Simulation summary

Crystal  Symmetry  Case  Method  DOS near EF (about ±0.2 eV) [states/eV per atom]
Sn2Te  P63/mmc  on the lattice of Pt2Te  HSE06  0.405